First-principles data

At the r2SCAN level, Ni2IrPd (space group R-3m) shows an imaginary part of the dielectric constant due to interband transitions at 0.5 eV of 145, an imaginary part of the dielectric constant due to interband transitions at 0.75 eV of 106, an imaginary part of the dielectric constant due to interband transitions at 1 eV of 68, an imaginary part of the dielectric constant due to interband transitions at 1.25 eV of 42, an imaginary part of the dielectric constant due to interband transitions at 1.5 eV of 36 and an imaginary part of the dielectric constant due to interband transitions at 2 eV of 24.
At the r2SCAN level, TiGaAl2 (space group P4/mmm) shows an imaginary part of the dielectric constant due to interband transitions at 0.5 eV of 52, an imaginary part of the dielectric constant due to interband transitions at 0.75 eV of 29, an imaginary part of the dielectric constant due to interband transitions at 1 eV of 19, an imaginary part of the dielectric constant due to interband transitions at 1.25 eV of 15, an imaginary part of the dielectric constant due to interband transitions at 1.5 eV of 13 and an imaginary part of the dielectric constant due to interband transitions at 2 eV of 15.
According to r2SCAN, Ca2LaMg9 (space group R-3m) has an imaginary part of the dielectric constant due to interband transitions at 0.5 eV of 96, an imaginary part of the dielectric constant due to interband transitions at 0.75 eV of 70, an imaginary part of the dielectric constant due to interband transitions at 1 eV of 44, an imaginary part of the dielectric constant due to interband transitions at 1.25 eV of 32, an imaginary part of the dielectric constant due to interband transitions at 1.5 eV of 18 and an imaginary part of the dielectric constant due to interband transitions at 2 eV of 10.
According to r2SCAN, SrRh2Ga3 (space group Cmcm) has an imaginary part of the dielectric constant due to interband transitions at 3 eV of 6.6 and an imaginary part of the dielectric constant due to interband transitions at 5 eV of 6.1.